First-principles data

compound & symmetry & system & theory & result \\
\hline
CaBe2Ge2-type YIr2Si2 & - & neutral Si vacancy (5-fold site), 30 atoms per supercell & PBEsol & average outward relaxation of the first-neighbor shell around the defect -0.231 Å; greatest distance moved by any host atom 0.588 Å \\
BaHfP2 & R-3m & (11-20) surface, 3.9 Å film & mTASK & EA 1.54 eV \\
K2NiF4-type SRO214 (100) & - & 3.8-Å-thick slab & PBEsol & electron work function 2.89 eV \\
Co7NiSiGe3 & Pm, no. 6 & Ge-site Ga (site 3 of 3), on 1 of 6 sublattice sites & r2SCAN & average DOS within approximately ±0.4 eV of the Fermi level 0.723 states/eV per atom; spin polarization around the Fermi energy -40.79 %; net spin magnetisation per cell 11.78 Bohr magnetons; highest spin magnetic moment among all atomic sites 1.154 Bohr magnetons \\
PbB2O3F2 & P31m, no. 157 & neutral Cu in an interstitial position, 24 atoms per supercell & rMGGAC & net spin magnetisation per cell 1 Bohr magnetons; highest spin magnetic moment among all atomic sites 0.333 Bohr magnetons \\
CsAgPSe3 & P2_1/c, no. 14 & neutral Li in an interstitial position, 24-atom simulation cell, with respect to the elemental phases & r2SCAN & E_form -0.13 eV \\
Fe2Si3 & P-3m1, no. 164 & - & r2SCAN & lattice parameter a 3.807 Å; lattice parameter c 4.633 Å \\
BaPdPb3 & Fmm2, no. 42 & - & HSE06 & mean atomic volume 30.0 Å³/atom \\